Simulation summary

Within r2SCAN+rVV10, a 2D sheet of W$_3$MoS$_4$Te$_4$ (No. 8) (2 ML) is found to have an E$_{vac}$ − E$_{CBM}$ of 3.9 eV.

Within vdW-DF3-opt1, a neutral copper interstitial in Pb$_2$CdSnSe$_4$ (No. 166) (32-atom supercell, referenced to the pure elements) (remark: doubtful: it includes the strain energy of another functional's geometry) is found to have a formation energy E$_f$ of 0.9 eV.

Within r2SCAN+rVV10, a (100)-oriented surface of MnPdNiGa (No. 119) (3.8 Å thick layer) is found to have an average DOS within approximately ±0.2 eV of the Fermi level of 0.481 states/eV per atom and a maximum site-projected spin moment of 4.271 μB.

Ba$_3$Sr$_3$SnGeO$_2$ (No. 166) was studied in r2SCAN, where its enthalpy of formation equals -1.6 eV atom⁻¹.

Substitutional scandium on the zirconium site in ZrCuGe (No. 62) (sublattice concentration 1/8) was studied in HSE06, where its substitution energy E$_{sub}$ equals -0.1 eV.

A (001)-oriented surface of WPd$_{12}$ (No. 204) (7.3 Å thick layer) was studied in vdW-DF3-opt2, where its average DOS within approximately ±0.2 eV of the Fermi level equals 1.163 states/eV per atom.

The neutral tellurium vacancy (site 5 of 6) in a sheet of Bi$_5$SbSe$_3$Te$_6$ (30-site supercell) was studied in mTASK (remark: doubtful), where its E$_{vac}$ − E$_{CBM}$ equals 4.0 eV.

Within LDA, N substituting for S in Cu3AsS4 (P-43m) (1 in 16) (remark: doubtful: it includes the strain energy of another functional's geometry) is found to have a substitution energy E$_{sub}$ of 1.4 eV.

Pb substituting for Si in SiSTe (P-1) (1 in 12) was studied in r2SCAN+D3(BJ) (remark: doubtful: it includes the strain energy of another functional's geometry), where its substitution energy E$_{sub}$ equals 1.2 eV.

Pd$_5$AuCu$_4$ (No. 38) was studied in EAM (force field) (remark: doubtful: it relaxed to a cell whose proportions differ from the given one's by over 8%), where its mean atomic volume equals 14 Å³ per atom.

The neutral oxygen vacancy (next to 5 Mg and 1 Zn) in Mg$_6$CdZnO$_8$ (No. 65) (32-site supercell) was studied in HSE06, where its theoretical width of the largest electronic gap close to E$_F$ equals 2.524 eV and its theoretical ε(lowest unoccupied) − ε(highest occupied) equals 2.524 eV.

Ti$_2$Mn$_2$Rh$_2$GaAl (No. 115) was studied in PBEsol, where its average DOS within approximately ±0.4 eV of the Fermi level equals 0.894 states/eV per atom, its spin polarization P close to the Fermi level equals -73.98 % and its maximum site-projected spin moment equals 1.096 μB.

Within HISS, the (110) surface of ScRhCuAl (F-43m) (10.9 Å film) (remark: doubtful: it includes the strain energy of another functional's geometry) is found to have a surface formation energy of 1.5 J m⁻².

Within vdW-DF-cx, La$_2$PdCu (No. 38) is found to have an average DOS within approximately ±0.2 eV of the Fermi level of 1.022 states/eV per atom and an average electron speed at the Fermi level of 3.146 10⁵ m/s.

Within B1WC, substitutional nickel on the zirconium site in tetragonal zirconia (sublattice concentration 1/8) is found to have a theoretical ε(lowest unoccupied) − ε(highest occupied) of 0.000 eV, a total spin moment per cell of 4 μB and a maximum site-projected spin moment of 2.013 μB.

Within TM, a (100)-oriented surface of Ti$_2$NbZn (No. 139) (5.9 Å thick layer) (remark: doubtful: it includes the strain energy of another functional's geometry) is found to have a surface formation energy of 2.3 J m⁻².

Within rVV10, substitutional gallium on the tantalum site in TaS$_2$ (tantalum disulfide) (No. 166) (sublattice concentration 1/8) is found to have an average DOS within approximately ±0.4 eV of the Fermi level of 0.448 states/eV per atom.

Within PBEsol, Zr$_3$TiTa$_2$Ge$_4$ (No. 38) is found to have an average DOS within approximately ±0.4 eV of the Fermi level of 0.496 states/eV per atom, a modulus of rigidity (Hill average) of 98.45 GPa, an aggregate Young's modulus Y (VRH) of 245.0 GPa, a ΔE$_{mix}$ vs. P4/mbm Ti$_2$TaGe$_2$ and P4/mbm Zr$_2$TaGe$_2$ of 15.89 meV per atom, a Poisson's ratio (Hill) of 0.244 and a polycrystalline longitudinal elastic wave velocity v$_l$ of 5.595 km/s.

A (010)-oriented surface of Ag$_2$AsS$_3$ (No. 44) (17.1 Å thick layer) was studied in HSE06 (remark: doubtful: it includes the strain energy of another functional's geometry), where its surface formation energy equals 0.2 J m⁻².

Within HISS, neutral platinum on the sulfur site in La$_6$PtSe$_3$S$_2$ (No. 2) (36-site supercell) is found to have an average DOS within approximately ±0.4 eV of the Fermi level of 0.486 states/eV per atom.

Within HISS, Co substituting for Ge in D019 Fe3Ge (P63/mmc) (1 in 6) is found to have an average DOS within approximately ±0.4 eV of the Fermi level of 0.281 states/eV per atom, a spin polarization P close to the Fermi level of -22.19 %, a total spin moment per cell of 53.05 μB and a maximum site-projected spin moment of 3.003 μB.

Within r2SCAN+SOC, a (100)-oriented surface of TaMo$_3$ (No. 129) (9.5 Å thick layer) (remark: doubtful: it includes the strain energy of another functional's geometry) is found to have a surface formation energy of 3.7 J m⁻².

Within vdW-DF, a (110)-oriented surface of Zr$_2$N (No. 141) (7.9 Å thick layer) (remark: doubtful: it includes the strain energy of another functional's geometry) is found to have a surface formation energy of 2.2 J m⁻².

Within r2SCAN, a (100)-oriented surface of IrPdGe$_2$ (No. 31) (10.9 Å thick layer) is found to have a mean NN distance of 2.436 angstrom, a film thickness t from the outermost nuclear positions of 9.103 angstrom and a shortest interatomic distance d$_{min}$ of 2.392 angstrom.

GaAgFr₂F₆ (No. 225) was studied in HSE06, where its theoretical width of the largest electronic gap close to E$_F$ equals 4.794 eV and its theoretical ε(lowest unoccupied) − ε(highest occupied) equals 4.794 eV.

The (110) surface of Sc5ZrRh4 (P4/mmm) (9.0 Å film) was studied in LDA (remark: doubtful), where its average DOS within approximately ±0.2 eV of the Fermi level equals 0.788 states/eV per atom.

Within r2SCAN-L, Sc$_3$AsTe$_2$ (No. 15) (remark: doubtful: it includes the strain energy of another functional's geometry) is found to have an enthalpy of formation of -1.3 eV atom⁻¹.

The neutral platinum vacancy (next to 2 Al, 2 Mo, 2 Nb and 6 Pt) in NbMo$_2$Pt$_4$Al$_4$ (No. 8) (33-site supercell) was studied in r2SCAN+rVV10 (remark: doubtful: the average over energy may be far from the value at the Fermi level itself, and can even change the other way), where its average DOS within approximately ±0.4 eV of the Fermi level equals 0.599 states/eV per atom.

Within r2SCAN+SOC, Ti13Mo13Si2C24 (R3) (close pair) (remark: doubtful: it includes the strain energy of another functional's geometry) is found to have a pair interaction energy (negative = attractive) of -3.336 eV.

Within r2SCAN+D3(BJ), V$_2$Sn$_2$S$_5$Se$_3$ (No. 6) is found to have a unit cell dimension a of 6.358 angstrom, a unit-cell parameter b of 3.512 angstrom and a cell length c of 11.63 angstrom.

Within r2SCAN, Ti$_2$Ta$_2$Pt$_4$Al$_3$Cu$_5$ (No. 42) is found to have an enthalpy of formation of -0.4 eV atom⁻¹.

Within PBEsol, K₂RbP (No. 225) is found to have a modulus of rigidity (Hill average) of 9.06 GPa, an aggregate Young's modulus Y (VRH) of 23.03 GPa, a C$_{11}$ of 23.25 GPa, a C$_{12}$ of 13.54 GPa and a C$_{44}$ of 13.73 GPa.